First-principles data

| compound | symmetry | system | theory | remark | result |
|---|---|---|---|---|---|
| TiMnIr6 | No. 187 | - | DFT-PBEsol | without LO-TO splitting | highest Γ-point phonon frequency 276 1/cm |
| Zr2VS4Se2 | No. 156 | pressure: 6 GPa | DFT (LDA) | - | calculated energy band gap 0.0 eV |